Computed values

| Formula | Functional | Remark | Adsorption energy E_ads of the final O adatoms [eV] | Mean ΔE_ads per adsorbed O atom [eV] |
|---|---|---|---|---|
| O/Ir(111) (10 L O2 at 700 K) | r2SCAN (VASP) | - | -1.49 | -1.64 |
| O/Zr(0001) (1 L O2 at 300 K) | PET-MAD (a learned potential) | - | -6.76 | -7.02 |
| O/Co(0001) (30 L O2 at 400 K) | the mean of r2SCAN and BEEF-vdW | a bulk oxide is more stable | -2.20 | -2.46 |
| oxygen on a monolayer of Ru on Pt(111), after 10 L of O2 at 450 K | PET-MAD (a learned potential) | - | -2.65 | -3.59 |
| O adsorbed on monolayer Ru on Re(0001) after exposure to 14 L of O2 at 400 K | PET-MAD (a learned potential) | - | -1.97 | -3.16 |
| O/V(110) (300 L O2 at 250 K) | PET-MAD (a learned potential) | - | -3.83 | -5.56 |
| O adsorbed on monolayer Rh on Ru(0001) after exposure to 30 L of O2 at 200 K | BEEF-vdW (VASP) | - | -1.59 | -1.64 |
| O/Nb(110) (300 L O2 at 600 K) | the mean of r2SCAN and BEEF-vdW | a bulk oxide is more stable | -3.55 | -4.30 |
| O/Ru(0001) (3 L O2 at 400 K) | r2SCAN (VASP) | - | -3.03 | -3.01 |
| O/W(110) (1000 L O2 at 250 K) | r2SCAN (VASP) | - | -3.52 | -4.00 |
| oxygen on a monolayer of Pd on Ru(0001), after 3 L of O2 at 350 K | PET-MAD (a learned potential) | - | -1.04 | -1.40 |
| O adsorbed on monolayer Rh on Ir(111) after exposure to 50 L of O2 at 450 K | r2SCAN (VASP) | - | -1.69 | -1.92 |
| O adsorbed on monolayer Rh on Pt(111) after exposure to 3 L of O2 at 350 K | the mean of r2SCAN and BEEF-vdW | - | -1.99 | -2.44 |
| O adsorbed on monolayer Pd on Au(111) after exposure to 300 L of O2 at 350 K | PET-MAD (a learned potential) | - | -1.42 | -1.96 |
| oxygen on Pt(111), after 30 L of O2 at 400 K | PET-MAD (a learned potential) | - | -0.794 | -1.58 |
| O/Rh(111) (3.5 L O2 at 300 K) | the mean of r2SCAN and BEEF-vdW | - | -1.83 | -1.89 |
| O adsorbed on monolayer Mo on W(110) after exposure to 1000 L of O2 at 250 K | the mean of r2SCAN and BEEF-vdW | - | -3.26 | -3.82 |